DFT results

Calculations on hexagonal As1 In3 P2 (10-10) [P6_3mc, no. 186] (10.9 Å film) with r2SCAN meta-GGA yield an ionization energy of 5.19 eV. Calculations on monoclinic Al1 Nb1 O4 (010) [C2/c, no. 15] (10.1 Å film) with DFT (PBEsol) yield an ionization energy of 6.97 eV. With HSE06 hybrid DFT, we obtain for a Br-for-At substitution (Br_At) (2-fold site) in a sheet of At3 La1 (1 in 24) an ionization energy of 6.11 eV. With HSE06 hybrid DFT, we obtain for monoclinic B1 Bi1 O3 (001) [P2_1/c, no. 14] (7.9 Å film) an ionization energy of 6.68 eV. Calculations on monoclinic Ge1 O8 Sc4 (100) [C2/m, no. 12] (10.1 Å film) with HSE06 hybrid DFT yield an ionization energy of 9.33 eV. Calculations on a Zr-for-Ti substitution (Zr_Ti) in a sheet of Cl2 Ti1 (1 in 12) with rMS-RPBEl yield an ionization energy of 4.06 eV. With HISS, we obtain for an atomically thin sheet of triclinic Re2 S1 Se1 Te2 [P-1, no. 2] (2 layers) an ionization energy of 5.61 eV. With TASK, we obtain for orthorhombic Ge1 O2 (100) [Pnma, no. 62] (7.2 Å film) an ionization energy of 6.64 eV.